- Sn2SSe (space group P21/m), sheet, 2 layers: rev-vdW-DF2 ⟨d_NN⟩ 2.690 Å, vertical distance between the top and bottom atoms 19.90 Å, average interlayer distance d 11.43 Å
- TaWSi4 (space group C2/m): r2SCAN cell length a 8.595 Å, lattice constant b 3.240 Å, c-axis lattice parameter 6.491 Å, lattice angle β of the conventional cell 112.1 °
- tetragonal BaCuRuAs₂ (space group I4̄m2, #119): MACE-MPA-0 (machine-learned potential) B_0 60 GPa
- Hg2Zn3S2Te3 (space group Cm): PBEsol cell length a 7.298 Å, lattice constant b 4.238 Å, c-axis lattice parameter 17.58 Å, mass per unit volume 6.437 g/cm³, ⟨d_NN⟩ 2.557 Å, average distance d_avg from Zn to the 4 nearest atoms 2.584 Å
- Si2GeN4 (space group P1), neutral N vacancy (site 8 of 16), 28-atom cell: r2SCAN calculated width of the largest electronic gap close to E_F 1.855 eV, calculated energy gap between occupied and unoccupied states 1.044 eV
- rhombohedral GeBiSbTe₄ (space group R3m, #160), neutral Va(Sb), 28-atom cell, μ_i = μ_i(pure element): LDA (remark: doubtful: it includes the strain energy of another functional's geometry) defect formation energy 1.6 eV
- rhombohedral Zr₂BC (space group R3̄m, #166), Ta(Zr), site fraction 1/14: PBE cell length a 3.351 Å, c-axis lattice parameter 16.77 Å, average distance from the dopant site to its 6 nearest neighbors 2.325 Å, relative change in volume per atom -1.420 %
- tetragonal PbSn₃O₄ (space group P4mm, #99), ultrathin sheet, layer count 3: HSE06@PBE calculated E_g 1.1 eV
- tetragonal ordered InAs₀.₆Sb₀.₄ (space group I4̄m2, #119), (100) surface plane, 6.7 Å thick film: LDA EA 4.6 eV
- C54 TiSi₂ (space group Fddd, #70), (100) surface plane, 4.8 Å thick film: PBEsol vacuum work function 3.9 eV; vs experiment: TiSi2 (Fddd): work function 3.95 eV
- TiHf2C2N (space group I4mm): PBEsol electronic density of states near the Fermi level (within about 0.4 eV) 0.237 states/eV per atom
- cubic Si₄GeC₃ (space group P4̄3m, #215), Ga(Si), doped with 25% gallium: r²SCAN+D3(BJ) electronic density of states near the Fermi level (within about 0.4 eV) 0.216 states/eV per atom